DFT results

LAK run on PbO, isolated sheet, +2% uniaxial strain along the shortest lattice vector (remark: doubtful: the cell isn't fully relaxed) finished: calculated direct band gap = 2.923 eV
rev-vdW-DF2 run on SnWTe4 (space group P2/m) finished: crystallographic density Dx = 7.712 g/cm³, average nearest-neighbor distance ⟨dNN⟩ = 2.774 angstrom, lattice parameter along the a axis = 6.210 angstrom, lattice parameter b = 3.715 angstrom, c-axis length = 7.620 angstrom, angle β between the conventional lattice vectors a and c = 95.29 deg